DFT results

1. ZnInGaTe2Se2 in P1: r²SCAN+rVV10 vibrational free energy at 50 K 24 meV atom⁻¹, vibrational free energy at 100 K 18 meV atom⁻¹, vibrational free energy at 200 K -7 meV atom⁻¹, vibrational free energy at 298 K -44 meV atom⁻¹, vibrational free energy at 600 K -199 meV atom⁻¹, vibrational free energy at 1000 K -465 meV atom⁻¹
2. NaTa<sub>3</sub>O<sub>8</sub> (sodium tantalum oxide) in Ibam, No. 72: r²SCAN sodium phonon band centre 145 cm⁻¹, tantalum phonon band centre 183 cm⁻¹, oxygen phonon band centre 475 cm⁻¹
3. Y3NiAlS7 in P63, at 600 K: r²SCAN median free path of the heat carriers 17 nm, median phonon group velocity (heat-carrying modes) 2.8 km/s, median heat-carrier lifetime 4.7 ps
4. orthorhombic copper germanate, Ge 3d core level, reference: germanium, in space group 227: r²SCAN binding energy below the valence band edge 29.80 eV, core-electron binding energy shift (ΔCEBE) 0.44 eV, initial-state component of the XPS chemical shift -0.55 eV, final-state relaxation component of ΔBE 0.99 eV
5. CuGaAlO<sub>4</sub> (copper gallium aluminum oxide) in P4<sub>1</sub>22, No. 91: r²SCAN and HSE06 elastic tensor component C<sub>11</sub> 397 GPa, elastic tensor component C<sub>12</sub> 109 GPa, elastic tensor component C<sub>13</sub> 157 GPa, elastic tensor component C<sub>33</sub> 247 GPa, elastic tensor component C<sub>44</sub> 111 GPa, elastic tensor component C<sub>66</sub> 52.3 GPa
6. lithium orthotantalate in P2/c, No. 13: r²SCAN lithium phonon band centre 349 cm⁻¹, tantalum phonon band centre 179 cm⁻¹, oxygen phonon band centre 449 cm⁻¹
7. gallium(III) sulfide in Cm, No. 8: r²SCAN conduction band edge slope dE_c/dT at 300 K with fixed lattice parameters -0.48 meV/K, fixed-lattice zero-point renormalisation of the conduction band edge -91 meV, phonon-induced CBM shift at T = 300 K in a fixed cell -192 meV
8. TiRhAs (titanium rhodium arsenide) in Pnma, No. 62, electrons: r²SCAN+SOC (remark: The undoped crystal's own electrons and holes change the coefficient by 10 μV/K or more up to 10²⁰ per cm³ at 300 K, up to 10²¹ at 600 K and up to 10²¹ at 900 K, and the second set's often at heavier doping and lower temperature too. Those values, of which some even have their sign reversed, hang on the overlap, and on giving electrons and holes the same relaxation time. r2SCAN can close a real gap. HSE06 gives these bands no gap) Seebeck coefficient S at T = 600 K and doping concentration 1e+18 cm⁻³ 16 μV/K, Seebeck coefficient S at T = 600 K and doping concentration 1e+19 cm⁻³ 15 μV/K, Seebeck coefficient S at T = 600 K and doping concentration 1e+20 cm⁻³ 7 μV/K, Seebeck coefficient S at T = 600 K and doping concentration 1e+21 cm⁻³ -38 μV/K
9. AgGe<sub>2</sub>As<sub>3</sub> in Cc, No. 9, electrons: r²SCAN+SOC (remark: The undoped crystal's own electrons and holes change the coefficient by 10 μV/K or more up to 10²⁰ per cm³ at 300 K, up to 10²⁰ at 600 K and up to 10²⁰ at 900 K, and the second set's often at heavier doping and lower temperature too. Those values, of which some even have their sign reversed, hang on the overlap, and on giving electrons and holes the same relaxation time. r2SCAN can close a real gap. HSE06 gives these bands no gap) Seebeck coefficient S at T = 900 K and doping concentration 1e+18 cm⁻³ -12 μV/K, Seebeck coefficient S at T = 900 K and doping concentration 1e+19 cm⁻³ -14 μV/K, Seebeck coefficient S at T = 900 K and doping concentration 1e+20 cm⁻³ -34 μV/K, Seebeck coefficient S at T = 900 K and doping concentration 1e+21 cm⁻³ -68 μV/K
10. Gd4Zr3O12 in P1: r²SCAN shortest Zr–O bond length 2.06 angstrom, shortest Gd–O bond length 2.24 angstrom
11. cubic barium bismuthate in Fm-3m, No. 225, electrons: r²SCAN+SOC (remark: The undoped crystal's own electrons and holes change the coefficient by 10 μV/K or more up to 10²⁰ per cm³ at 300 K, up to 10²⁰ at 600 K and up to 10²⁰ at 900 K, and the second set's often at heavier doping and lower temperature too. Those values, of which some even have their sign reversed, hang on the overlap, and on giving electrons and holes the same relaxation time. r2SCAN can close a real gap. HSE06 gives these bands a gap of 0.26 eV) highest power factor normalised by the relaxation time at 300 K 5.4 ×10¹⁰ W/(m K² s), highest power factor normalised by the relaxation time at 600 K 16 ×10¹⁰ W/(m K² s), highest power factor normalised by the relaxation time at 900 K 28 ×10¹⁰ W/(m K² s)
12. yttrium oxyorthogermanate in P2<sub>1</sub>/c, No. 14, T = 300 K: r²SCAN 3rd-order/2nd-order force ratio in percent for thermal displacements with classical statistics 15, percent of heat-carrying phonon scattering due to four-phonon processes 6, percentage of lattice thermal conductivity from wave-like tunnelling 12